| Crystal | Case | Theory | Remark | Result |
|---|---|---|---|---|
| otherwise clean Si0.5Ge0.5(001)-(2×1) coherently strained to Si (−2.0% strain) | reaction SiH2CH3* → SiH2* + CH3* (decomposition of an adsorbed fragment; the group's CH3 moves to a surface Si atom that is three or more bonds from its site, and its Si atom bonds to a surface Ge atom that is two bonds from its site) at the two atoms of one dimer (Si-SiH2CH3 and Si-H), slab model with a 2.36 nm² lateral cell | transition-state theory on HSE06-D3(BJ)//r2SCAN+rVV10 | r2SCAN+rVV10 missed its lab check on barriers; a state with two lone dangling bonds may have a lower, spin-polarized form; one random arrangement of the alloy | log₁₀ of the first-order rate constant for crossing the barrier from the start of the path, in s⁻¹, at 400 °C 2.6; log₁₀ of the first-order rate constant for crossing the barrier from the start of the path, in s⁻¹, at 600 °C 4.8; log₁₀ of the first-order rate constant for crossing the barrier from the start of the path, in s⁻¹, at 800 °C 6.2; log₁₀ of the first-order rate constant for crossing the barrier from the start of the path, in s⁻¹, at 1000 °C 7.1 |
| bare Cu(111) surface | reaction [C5H7O2]* + Hf(NEtMe)4 → NEtMe* + [C5H7O2]Hf(NEtMe)3* (Hf(NEtMe)4 = tetrakis(ethylmethylamido)hafnium) at a full inhibitor layer of acetylacetone (enol) (bound by Hacac → C5H7O2* + ½ H2; 2.7 per nm²), less one molecule per cell,, surface cell area 1.48 nm², p = 10 Pa | transition-state theory on optB88-vdW//r2SCAN+rVV10 | not checked against measurements; a product has no bond to the surface, and might desorb; from a constrained structure, not a true saddle; the product can fall back, so it assumes a further step that takes 1 s; with estimated vibrations | log10 of the net rate per site in s⁻¹ at 150 °C, for this reaction in the absence of competing ones 4.1; log10 of the net rate per site in s⁻¹ at 250 °C, for this reaction in the absence of competing ones 4.0; log10 of the net rate per site in s⁻¹ at 350 °C, for this reaction in the absence of competing ones 1.9 |
| freestanding (001)-oriented HfO2 thin film 6 cation layers thick, cut from the ferroelectric orthorhombic Pca2_1 phase | polar axis ∥ c, per 1×2 cell of 52 Å²: 2 OH⁻ on the positive face, 2 H⁺ on the negative face, 1 Ca-for-Hf substitutions, 1 O vacancy, with Ca in the surface cation layer at the positive end of the polarization | r2SCAN+rVV10 | not checked against measurements | solution energy (taking up rock-salt CaO and giving off monoclinic HfO2) -0.543 eV per Ca |
| H_i near the a-Al2O3/a-InGaZn4O7 interface | depth of 2.1 Å in amorphous InGaZn4O7 from interface 2, 1 O neighbor(s) in charge state +1, 1 O neighbor(s) in charge state -1 | HSE06 | one site in one model; one charge is only metastable; the glass itself may hold the carrier; includes a wider rearrangement of the stack; the H stays a proton, with its electrons on the stack's own atoms; not converged with the cell's size; its depth differs with its charge; this method missed its lab check | E(+1/-1) − EV, with EV of amorphous InGaZn4O7 3.06 eV; separation between the amorphous InGaZn4O7 conduction-band edge and the +1/-1 trap level, EC − Et -0.59 eV; E(+1/-1) − EV, with EV of amorphous Al2O3 3.22 eV; separation between the amorphous Al2O3 conduction-band edge and the +1/-1 trap level, EC − Et 2.22 eV |